Calculated properties

At the MS0 level, HfPSe (Immm) (remark: doubtful: it includes the strain energy of another functional's geometry) shows a formation energy from the elements of -1.13 eV per atom. According to PET-MAD-S 1.6 (machine-learned potential), ordered Hf₀.₅Zr₀.₂₅Ti₀.₂₅O₂ (Pm) has a volume of 19.8 Å^3/atom. At the PET-MAD-S 1.6 (machine-learned potential) level, the Sr-Ag compound SrAg₄ (I4/mmm) (under biaxial strain of +0.8% in the (100) plane) shows a volume of 23.1 Å^3/atom. According to PBEsol+DMFT, Nb₂Si₂CGe₃ (Cmm2) (at the lattice parameters of Pb₂Si₂CGe₃) has a largest screened d-shell local moment in the paramagnetic phase of 0.443 μ_B, a highest instantaneous on-site magnetic moment of the d electrons of 1.843 μ_B and a quasi-particle mass in units of the bare band mass of 1.248. According to PBEsol, the Cu-Zr compound CuZr (Cm) (uniaxial [001] strain of -3%) has a D(E) averaged from about 0.2 eV below to about 0.2 eV above E_F of 0.973 states/eV per atom, a ΔE vs. the undeformed cell of 0.241 meV per atom and a σ_uniaxial (tensile > 0) of -0.762 GPa. At the rigid-ion Morse (force field) level, Ba₂TiGeO₆ (P4/mmm) shows a volume of 12.4 Å^3/atom. According to PET-OMat-S (machine-learned potential), the Co-Ni compound Co₄Ni₃ (I4/mmm) (remark: without LO-TO splitting) has a highest phonon wavenumber at q = 0 (without LO–TO splitting) of 268 1/cm. According to r2SCAN, Al₅GaP₅As (Pmm2) has an average electron effective mass of 0.32 mₑ.